First-principles data

Crystal	Symmetry	Case	Theory	Work function [eV]
Nb-Ru-Co-Al compound NbRuCoAl	No. 99	(110)-oriented surface, 8.7 Å thick	r²SCAN	4.53
Rb2PdAgF6 (rubidium palladium silver fluoride)	No. 139	(100)-oriented surface, 12.2 Å thick	GGA-PBEsol	5.35